Simulation summary

At the r2SCAN meta-GGA level, a Ga atom (bonded to 4 O; 3.90 Å from the defect) at interstitial H (charge -1; as a hydroxyl; nearest metals In at 2.6 Å, In at 2.7 Å, Ga at 2.8 Å, In at 2.8 Å and In at 3.0 Å) in a-InGaZnO₄ obtained at a quenching rate of 270 K ps⁻¹ (remark: such values missed their lab check; a learned potential made the glass; metals trap two of the electrons, and in HSE06 such forms are almost never as stable as charge +1; includes a lasting rearrangement of the glass) shows a ⁷¹Ga quadrupolar coupling constant C_Q of 14.8 MHz and an EFG asymmetry parameter η of 0.09.